1. indium(0001) surface (space group P6_3/mmc), 5.4 Å film: DFT (LDA) calculated E_gap 0.00 eV; vs lab value: bulk In (I4/mmm): band gap 0 eV (a metal, no gap)
2. SnPb2SeTe2 (space group Cm): DFT-HSE06 calculated E_gap 0.80 eV
3. MoWSeS3 (space group P3m1): PBE+D3(BJ) polycrystalline shear modulus in the Voigt-Reuss-Hill approximation 46.63 GPa, Young's modulus (Voigt–Reuss–Hill average) 112.1 GPa, WMoSe4–WMoS4 mixing energy (P-6m2 endmembers as reference) -1.827 meV per atom, Voigt-Reuss-Hill Poisson ratio ν_VRH 0.202
4. rhombohedral GeSe (space group R3m), neutral Se vacancy, 32-atom cell: DFT-PBEsol mean radial shift ⟨Δr⟩ of the defect's first neighbours (negative if inward) -0.199 angstrom, max. displacement of host atoms 0.835 angstrom